Simulation summary

With one-shot HSE06 on r2SCAN+rVV10 orbitals and geometries, we obtain for an isolated slab with 2 metal-atom layers built from bulk ferroelectric Pca21 ZrO2 in the (001) orientation (polar axis c, 1×2 cell, with 1 × (O²⁻ added on the positive face and O²⁻ taken off on the negative face) per 53 Å² cell, faces named by its polarization as cut) (remark: not checked against measurements; the film left that phase as it relaxed, and what it became depends on the search; rough, as the bare film leaves this phase) a per-pair energy of adding charges to the surfaces of the bare film (negative means energetically favourable) of -0.925 eV.